1. NbSi2 (space group P6222), interstitial B: RPBE (remark: not checked against measurements) E_f − E_f,min for B sites, Si-rich limit bounded by zero native defect formation energy 0.37 eV